Simulation summary

Compound & Symmetry & Method & Bare plasma frequency ωpl [eV] & Fermi-surface rms average of vF [×10⁵ m/s] & Electrical resistivity times electron MFP [×10⁻¹⁶ Ω m²] & ħω_p,min [eV] & Maximum plasma frequency [eV] & Figure of merit ρλ along the optimal transport axis [×10⁻¹⁶ Ω m²] \\
\hline
Rh3W & #194 & r2SCAN meta-GGA & 4.53 & 3.80 & 10.2 & 4.32 & 4.92 & 8.27 \\